Compound	Symmetry	Theory	Result
Fe2CoAl	P4mm	DFT (r2SCAN)	imaginary part of the interband dielectric function at 3 eV 19; imaginary part of the interband dielectric function at 5 eV 6.5
Ti3MnCo2	P4/mmm	DFT (r2SCAN)	unscreened Drude plasma energy 4.15 eV; minimum unscreened ħω_p over polarizations 4.00 eV; lowest plasmon energy 15.96 eV; total solar absorptance of an opaque surface 45 %; visible light transmittance of a 10 nm film 15 %; width of the hyperbolic frequency range 0.00 eV
Hf3Pt12Ga	P4/mmm	DFT (r2SCAN)	density of states at the Fermi energy 0.29 per eV per atom
PaWO4	I-4m2	hybrid DFT (HSE06)	theoretical smallest direct band-gap energy E_g,dir 1.91 eV